Crystal; Space group; Theory; Unit-cell parameter a [Å]; Length of lattice vector b [Å]; c-axis length [Å]; Mass density [g cm⁻³]; Nearest-neighbor distance averaged over all atoms [Å]; Angle β between the conventional lattice vectors a and c [degrees]
ordered Hf0.5Zr0.5O2; Pc; DFT (PBEsol); 5.048; 5.026; 5.231; 8.351; 2.060; 90.19